DFT results

formula; symmetry; theory; nearest neighbours (Sb–Se) [Å]; nearest neighbours (Ba–Se) [Å]
BaSb₂Se₄; P2₁/c, #14; r²SCAN+rVV10; 2.56; 3.28